First-principles data

crystal	system	method	remark	passivation reaction energy (negative if exothermic) exchanging atoms with N2 molecules and Ge (Fermi level at mid-gap of Si0.25Ge0.75) [eV]
a Ge dangling bond (backed by two Ge and one Si) with N in place of the Ge near the interface of SiO2 on relaxed Si0.25Ge0.75(001)	0.5 Å into the Si0.25Ge0.75 from interface 2	HSE06	one site in one model; not checked against measurements	-0.02